DFT results

With HISS, we obtain for N on Al's site in wurtzite AlN (space group P63mc) (net spin 1 μB at charge -3 and 0 μB at charge -4, in a metastable form at charge -3) (remark: an unsure charge correction; this method missed its lab check) a (-3/-4) thermodynamic transition level above the valence band edge of 5.59 eV and a (-3/-4) thermodynamic transition level below the conduction band edge of 1.02 eV.
Calculations on the O-transfer step from adsorbed OCHNCHO to the Cu(111) surface, OCHNCHO* → CHNCHO* + O* with harmonic transition-state theory on rev-vdW-DF2 (remark: this method missed its lab check on barriers) yield a base-10 logarithm of the forward reaction rate constant in s⁻¹ at 200 °C of -10.5, a base-10 logarithm of the forward reaction rate constant in s⁻¹ at 300 °C of -6.4, a base-10 logarithm of the forward reaction rate constant in s⁻¹ at 400 °C of -3.5 and a log10 of the reverse rate constant in s⁻¹ at 300 °C, per site at unit coverages of 9.5.
Calculations on wurtzite AlN with Er on 33.3% of the cation sites (stress-free, one quasi-random Al32Er16N48 cell, uniform polarization reversal through the layered hexagonal structure) with PBEsol (remark: the same calculation in r2SCAN+rVV10 missed its lab check; real films switch at far lower fields) yield an E_c (intrinsic, max. path slope, forward) of 18.9 MV/cm and an intrinsic coercive field from the maximum slope of the switching path, backward of 19.3 MV/cm.
Calculations on the etch step (*O)3SiF + HF(g) → (*O)2SiF2 + *OH (HF breaking the Si-O back bond, with a neighbouring group of the surface as the proton's relay) on a-SiO₂ slab carrying 1.4 free OH per nm² of surface (Si site with initial bond lengths Si-F 1.58 Å and Si-O 1.62, 1.64, 1.66 Å, breaking the 1.62 Å bond, 1.45 nm² cell) with r2SCAN+rVV10 (remark: one patch of a glass that a learned potential made; one site of one small amorphous model; the surface is metastable, as it has a lower form) yield a HOMO level of the slab before the etch step (E_vac = 0) of -8.06 eV, a vacuum-aligned LUMO level of the starting slab of -2.29 eV and a dipole change Δμ per cell along the outward surface normal (adsorbed-product state minus starting surface) of -0.16 e Å.
With HSE06, we obtain for the point defect Hᵢ in hexagonal GaN (at the global minimum of its migration energy profile) (remark: a rival form or path lies close; not checked against measurements) a lowest eigenvalue of the elastic dipole tensor in charge state +1, with the Fermi level at the VBM (positive for lattice expansion) of 8.1 eV, an elastic dipole P_mid (intermediate eigenvalue, positive for outward expansion of the crystal), charge +1, E_F = VBM of 8.1 eV and a largest elastic dipole eigenvalue at charge +1, Fermi energy at the valence-band maximum (positive if the lattice expands) of 9.9 eV.
Calculations on a Ga atom (bonded to 5 O; 2.99 Å from the defect) at interstitial H (charge -1; as H on metal; nearest metals Ga at 1.6 Å, Ga at 1.9 Å, Ga at 2.8 Å, Ga at 2.9 Å and Ga at 2.9 Å) in Ga₂O₃ in the amorphous phase with r2SCAN (remark: such values missed their lab check; a learned potential made the glass; usually not the lowest form at this charge; the sign means little, as η is near 1) yield a C_Q(⁷¹Ga) of -19.2 MHz and an asymmetry parameter of the nuclear quadrupole interaction of 0.90.
With PBEsol ΔSCF on r2SCAN+rVV10 geometries, we obtain for a C atom (in C4H13N2Si; bonded to 3 H and N; C-N 1.49 Å; one of 3 alike) of reacted SiH(NMe2)3 (split into C4H13N2Si (on Si) and C2H6N (on Si)) on unpassivated silicon (100) in the p(2×2) tilted-dimer structure (θ = 0.85 nm⁻²) (remark: not checked against measurements; other products may be lower) a C 1s binding energy shift with respect to C bound to 3 H and one N in gaseous tris(dimethylamino)silane of 0.20 eV.
With DD-RSH-CAM, we obtain for the point defect Rh_{Zn} in ZnInGaO₄ (space group R3m) a nearest-neighbour distance d_NN of Rh (neighbour: O), charge +3 of 1.80 Å, an off-centre displacement of the Rh atom at charge +3 of 0.19 Å, a nearest-neighbour distance d_NN of Rh (neighbour: O), charge +2 of 1.88 Å, an off-centre displacement of the Rh atom at charge +2 of 0.23 Å, a nearest-neighbour distance d_NN of Rh (neighbour: O), charge +1 of 2.01 Å and an off-centre displacement of the Rh atom at charge +1 of 0.18 Å.